1. Si2N2O (Cmc2_1, #36), O_N-V_Si pair, charge 0, spin 1/2, about C1 symmetry, nucleus: O with 2 Si at 1.62 to 1.64 Å, 3.56 Å from the atom with the most spin: HSE06 atomic p spin population ρp (PAW sphere) 0.012 electrons